Calculated properties

Q: What does r²SCAN with HSE06 band edges give for F replacing O in Sr2ZnWO6 (P2_1/c) (site multiplicity 4, Wyckoff letter e, coordinates 0.31 0.24 0.03) (remark: further charges may be stable; The perfect crystal gains by a distortion that a defect or a carrier set off in another calculation, so it is probably unstable at 0 K, and these numbers are for the undistorted form)?
A: The N_unpaired (q = +1) is 0.00 and the N_unpaired (q = 0) is 1.

Task: estimate the r²SCAN with HSE06 band edges result for P replacing S in 10H-ZnS (2b site (1/3, 2/3, 0.88)).
Answer: N_unpaired (q = +1) 0.00, N_unpaired (q = 0) 1 and N_unpaired (q = -1) 0.00

Q: What does r²SCAN with HSE06 band edges give for a Ti vacancy in PbTiO3 (C2/c) (site multiplicity 4, Wyckoff letter e, coordinates 0 0.7 0.25)?
A: The N_unpaired (q = +2) is 0.00, the N_unpaired (q = +1) is 1, the N_unpaired (q = 0) is 2, the N_unpaired (q = -1) is 1, the N_unpaired (q = -2) is 0.00 and the N_unpaired (q = -4) is 0.00.

Task: estimate the r²SCAN+rVV10 with HSE06 band edges result for a Sb vacancy in InAl4Sb5 (Imm2) (at (0, 0.5, 0.22) on the 2b Wyckoff position) (remark: further charges may be stable).
Answer: N_unpaired (q = +1) 0.00, N_unpaired (q = -1) 0.00, N_unpaired (q = -2) 1 and N_unpaired (q = -3) 0.00

Task: estimate the r²SCAN with HSE06 band edges result for Al replacing Mg in BaMg3TiN4 (Cm) (2a site at (0.65, 0, 0.83)) (remark: further charges may be stable).
Answer: N_unpaired (q = +1) 0.00 and N_unpaired (q = 0) 1

Task: estimate the r²SCAN with HSE06 band edges result for Mg replacing Al in Ag2Al2SeS3 (C2).
Answer: N_unpaired (q = 0) 1 and N_unpaired (q = -1) 0.00

Task: estimate the r²SCAN with HSE06 band edges result for interstitial Sc in delafossite AgScO2 (R-3m).
Answer: N_unpaired (q = -3) 0.00

Q: What does r²SCAN with HSE06 band edges give for Al replacing Zn in ZnTaO3F (P-1) (remark: further charges may be stable)?
A: The N_unpaired (q = +1) is 0.00 and the N_unpaired (q = 0) is 1.

Task: estimate the r²SCAN with HSE06 band edges result for a vanadium-on-Bi antisite defect in orthorhombic BiVO4 (remark: further charges may be stable).
Answer: N_unpaired (q = +2) 0.00, N_unpaired (q = +1) 1, N_unpaired (q = 0) 2 and N_unpaired (q = -1) 3

Q: What does r²SCAN with HSE06 band edges give for F on O's site in Na2LuMoO4(PO4) (Ibca) (site 16f at 0.04 0.13 0.77)?
A: The N_unpaired (q = +1) is 0.00, the N_unpaired (q = 0) is 1 and the N_unpaired (q = -1) is 0.00.

Q: What does r²SCAN with HSE06 band edges give for Cr replacing Ga in Ga3AlP4 (I-42m) (2a site at (0, 0, 0))?
A: The N_unpaired (q = +1) is 2, the N_unpaired (q = 0) is 3, the N_unpaired (q = -1) is 4 and the N_unpaired (q = -2) is 5.

Q: What does r²SCAN with HSE06 band edges give for Cl replacing O in Li5TlO4 (P4_2/nmc) (on the 8g position, fractional coordinates 0.25, 0.64, 0.02) (remark: further charges may be stable)?
A: The N_unpaired (q = +1) is 0.00 and the N_unpaired (q = 0) is 1.